Task: estimate the PET-MAD-S 1.6 (machine-learned potential) result for Y3Lu3Ru4In2 (I4/mmm).
Answer: formation enthalpy -0.53 eV per atom

Task: estimate the HSE06 hybrid DFT result for BaAl2Sn2 (I4/mmm) (remark: doubtful: it relaxed to a cell whose proportions differ from the given one's by over 8%).
Answer: formation enthalpy -0.32 eV per atom

Task: estimate the r2SCAN meta-GGA result for CaMgIn4O8 (Pm).
Answer: formation enthalpy -2.04 eV per atom

Task: estimate the HSE06 hybrid DFT result for Ga2In2BN5 (Imm2).
Answer: formation enthalpy -0.09 eV per atom

Task: estimate the DFT (PBEsol) result for NbPdGe (P63mc).
Answer: formation enthalpy -0.44 eV per atom

Q: What does DFT (PBEsol) give for MoSSe (Pnma)?
A: The formation enthalpy is -0.46 eV per atom.

Task: estimate the MS-PBEl result for Au3In (P63/mmc) (remark: doubtful: it includes the strain energy of another functional's geometry).
Answer: formation enthalpy -0.14 eV per atom

Task: estimate the DFT (PBEsol) result for TaTiRu4Rh2 (P4/mmm).
Answer: formation enthalpy -0.33 eV per atom

Q: What does PET-OMat-S (machine-learned potential) give for Ca2Pd3Au (R-3m)?
A: The formation enthalpy is -0.73 eV per atom.

Q: What does HSE06 hybrid DFT give for MgCd3SeTe3 (Amm2)?
A: The formation enthalpy is -0.74 eV per atom.

Task: estimate the HSE06 hybrid DFT result for CsMgCuSe2 (Cmme) (remark: doubtful: it includes the strain energy of another functional's geometry).
Answer: formation enthalpy -1.12 eV per atom

Task: estimate the PET-OMAD-S (machine-learned potential) result for La2PtGe3 (Imm2).
Answer: formation enthalpy -0.97 eV per atom

Task: estimate the r2SCAN meta-GGA result for TaZrSi (Fmmm).
Answer: formation enthalpy -0.71 eV per atom

Q: What does r2SCAN meta-GGA give for Mg2Cd2S3Se (R3m)?
A: The formation enthalpy is -1.21 eV per atom.

Q: What does r2SCAN+SOC give for Ti2NbV3N6 (R3)?
A: The formation enthalpy is -1.32 eV per atom.

Q: What does PET-OMat-S (machine-learned potential) give for La2Ag6AlGa3 (P-6m2)?
A: The formation enthalpy is -0.28 eV per atom.